Calculated properties

We ran r2SCAN+rVV10 on Ca4Cd2As2Se3 in P-3m1 and found that its net magnetic moment is 0.00 μB per atom.
We ran DFT (r2SCAN) on NbN in P-62m and found that its net magnetic moment is 0.00 μB per atom.